reaction SiH3N(CH3)2* → SiH2N(CH3)2* + H* on Co/Si-terminated CoSi(100) precovered with 1.3 iPr-amd per nm², 1.56 nm² cell, iPr-amd: N,N'-diisopropylacetamidinate by harmonic transition-state theory on r²SCAN+rVV10//rev-vdW-DF2 (remark: the same calculation in rev-vdW-DF2 missed its lab check on clean surfaces' barriers; it may split as it lands; the slab's lower magnetic state isn't used; may be too fast, as any rise to the separated fragments isn't counted) → log10 of the forward rate constant in s⁻¹ (200 °C) 12.6, log10 of the forward rate constant in s⁻¹ (300 °C) 12.7, log10 of the forward rate constant in s⁻¹ (400 °C) 12.8
SiH3Br_ad → SiH2Br_ad + H_ad on TiSi2(021) (C49 phase, Si termination, axes b > c > a) by harmonic transition-state theory on optB88-vdW//rev-vdW-DF2 (remark: the same calculation in rev-vdW-DF2 missed its lab check on barriers; the saddle has no imaginary mode on a rigid slab) → log10 of the forward rate constant in s⁻¹ (200 °C) 11.9, log10 of the forward rate constant in s⁻¹ (300 °C) 11.9, log10 of the forward rate constant in s⁻¹ (400 °C) 12.0, log10 of the backward rate constant in s⁻¹ (300 °C, per site at unit coverages) 3.1, log10 of the reaction probability per collision from the gas (300 °C) -1.6
reaction EtCpH* → (EtCp)* + H* on Al/Co-terminated CoAl(110), EtCpH: 1-ethylcyclopentadiene by harmonic transition-state theory on optB88-vdW//rev-vdW-DF2 (remark: the same calculation in rev-vdW-DF2 missed its lab check on barriers) → log10 of the forward rate constant in s⁻¹ (200 °C) 8.8, log10 of the forward rate constant in s⁻¹ (300 °C) 9.8, log10 of the forward rate constant in s⁻¹ (400 °C) 10.5, log10 of the backward rate constant in s⁻¹ (300 °C, per site at unit coverages) 5.0, log10 of the reaction probability per collision from the gas (300 °C) 0.0
CCHCHC + O → CCHCC + OH reaction with all species adsorbed on Mo(110) by harmonic transition-state theory on r²SCAN+rVV10//rev-vdW-DF2 (remark: the same calculation in rev-vdW-DF2 missed its lab check on barriers) → log10 of the forward rate constant in s⁻¹ (200 °C, per site at unit coverages) -10.9, log10 of the forward rate constant in s⁻¹ (300 °C, per site at unit coverages) -6.7, log10 of the forward rate constant in s⁻¹ (400 °C, per site at unit coverages) -3.7, log10 of the backward rate constant in s⁻¹ (300 °C, per site at unit coverages) 2.7